amorphous HfO2 with 6.7 OH per nm², inhibitor layer of isopropanol (bound by iPrOH + OH* → C3H7O* + H2O), 1.19 nm² cell, 0.8 molecules per nm² | r2SCAN+rVV10 (remark: one patch of a glass that a learned potential made) | mean O-Hf bond length to the surface 2.16 Å | Bader charge of the largest adsorbed moiety of a molecule, averaged over the molecules -0.69 e | change in surface dipole moment per simulation cell from the uninhibited surface (positive when its positive end faces outward) 0.12 e Å